tetragonal Cu2HgSnTe4 [#121], chromium incorporated on the tin sublattice, substituted fraction x = 1/4
functional: PBEsol+DMFT
max. long-lived d moment (PM state): 4.066 μ_B
maximum equal-time d-shell moment: 4.203 μ_B

Cu2HgGeSe2Te2 [Fmm2], (110) surface, 14.9 Å film
functional: vdW-DF3-opt2
remark: doubtful: it includes the strain energy of another functional's geometry
specific surface energy: 0.47 J/m²